Simulation summary

Compound, System, Functional, Remark, Adsorption energy before reaction (negative if bound) [eV], Reaction energy (from the separated reactants to the separated products) [eV], "Reaction energy (from the separated reactants to the separated products, at the best site found) [eV]", "Reaction energy (from the separated reactants to the adsorbed products, before desorption) [eV]", Desorption energy of the gaseous product [eV]
α-cristobalite SiO2(101) with a single-silanol density of 4.9 nm⁻², "reaction O-ZnCl* + H2O → O-Zn(OH)* + HCl (co-reactant's ligand exchange; following O-H* + ZnCl2 → O-ZnCl* + HCl; the grafted Zn is bonded to one O and one OH of the surface), 1.63 nm² supercell", RPBE//r2SCAN+rVV10, not checked against measurements, -0.57, 0.86, 0.72, 0.78, 0.08